DFT results

With HSE06, we obtain for a neutral niobium antisite on the zirconium site in a sheet of HfNbS₆Zr (36-atom cell) a work function of 5.59 eV.
With HISS, we obtain for a (110) slab of Mg₄Sr [I4/m] (20.3 Å film) a work function of 3.75 eV.
Calculations on the (100) surface of CaNiSb2 [P4/nmm] (10.8 Å film) with HISS yield a work function of 4.31 eV.
With HISS, we obtain for the (110) surface of SrCaAuAg [F-43m] (5.2 Å film) a work function of 2.46 eV.
With TM, we obtain for the (100) surface of Ca2Ir2Ga [Immm] (6.0 Å film) a work function of 3.73 eV.
With r²SCAN, we obtain for a (100) slab of MoTi₄ [I4/m] (3.6 Å film) a work function of 3.63 eV.
Calculations on a (112̄0) slab of GaO₂V [R3̄m] (4.1 Å film) with GGA-PBEsol yield a work function of 3.73 eV.
With MGGAC, we obtain for a (100) slab of BFe₂SiY [I4mm] (7.4 Å film) a work function of 3.91 eV.
Calculations on a (101̄0) slab of Al₃Ge₂Mg₃Pt [P6̄2m] (5.8 Å film) with r²SCAN (remark: doubtful) yield a work function of 4.15 eV.
Calculations on a (001) surface slab of Bi₄Pt₂Rh (about 12 Å thick (on the ordered crystal's own axes)) with HSE06 yield a work function of 4.27 eV.
Calculations on a (010) slab of NiPd₂Te₂ [Ibam] (5.6 Å film) with r²SCAN+rVV10 yield a work function of 4.65 eV.
Calculations on a (101̄0) slab of Al₂Sc [P6₃/mmc] (13.8 Å film) with GGA-PBEsol yield a work function of 3.72 eV.
With HISS, we obtain for a (100) slab of In₅Pt [I4/mcm] (7.0 Å film) a work function of 4.14 eV.
With GGA-PBEsol, we obtain for a (010) slab of AlAuCaSr [Amm2] (8.7 Å film) a work function of 2.95 eV.
With HISS, we obtain for a (100) surface slab of Ga₂Pt₂Zn (about 14 Å thick (on the ordered crystal's own axes), with Sn for the outermost Ga) a work function of 4.98 eV.
Calculations on a (110) slab of LaNi₃Zn₂ [Cmcm] (12.2 Å film) with vdW-DF3-opt2 yield a work function of 3.74 eV.
With HSE06, we obtain for a (101̄0) slab of Ca₂IrMg₃ [P6₃/mmc] (15.3 Å film) a work function of 2.91 eV.
Calculations on Cl substituting for S (next to 2 Hf and 1 Zr) in a sheet of HfZrTiS6 (8.33% Cl) with TM (remark: doubtful) yield a work function of 5.25 eV.
Calculations on a (101) slab of CoGaZr₄ [P4/mcc] (8.3 Å film) with SG4 yield a work function of 3.53 eV.
Calculations on a (100) surface slab of Ag₃AuBa₃ (about 11 Å thick (on the ordered crystal's own axes), with Cd for the outermost Ag) with GGA-PBEsol yield a work function of 2.49 eV.
Calculations on a (001) slab of Cr₂FeS₄ [C2/m] (5.1 Å film) with HSEsol (remark: doubtful: this k-mesh is coarse for a metal) yield a work function of 5.65 eV.
Calculations on the (10-10) surface of Ca2Pd4InSn [P-3m1] (3.9 Å film) with r²SCAN+SOC yield a work function of 3.35 eV.
Calculations on a (010) slab of Cr₄Ni [Fmmm] (3.9 Å film) with HSE12 yield a work function of 4.75 eV.
With r²SCAN, we obtain for a (101̄0) slab of NiPdSn [P6̄2m] (12.2 Å film) a work function of 4.69 eV.
Calculations on the (001) surface of FePdSb4 [P21/c] (9.6 Å film) with optB88-vdW yield a work function of 4.36 eV.
With GGA-PBEsol, we obtain for a (010) slab of As₃MoPTa₃ [Cm] (8.4 Å film) a work function of 4.81 eV.
With HSE06, we obtain for a (110) slab of AgMgSc₄ [P4/mmm] (9.2 Å film) a work function of 3.02 eV.
Calculations on a (001) slab of NiSiW [Pnma] (6.9 Å film) with BEEF-vdW yield a work function of 4.62 eV.
Calculations on a (110) slab of PSb₂Y₃ [I4/mmm] (11.9 Å film) with GGA-PBEsol yield a work function of 4.18 eV.
Calculations on a (100) slab of FeGaPt₂ [I4/mmm] (5.8 Å film) with r²SCAN (remark: doubtful: the run may have ended in a false, metastable or unconverged electronic or spin state) yield a work function of 4.90 eV.
Calculations on a (110) slab of Al₅Ir₄Rh [P4/mmm] (8.5 Å film) with HSE06 (remark: doubtful) yield a work function of 5.12 eV.
With r²SCAN, we obtain for a (112̄0) slab of CuFeSb [R3m] (4.1 Å film) a work function of 4.51 eV.